Computed values

Zr5N6 [C2/m], (131) surface by DFT (r2SCAN) => E_vac − E_F 2.60 eV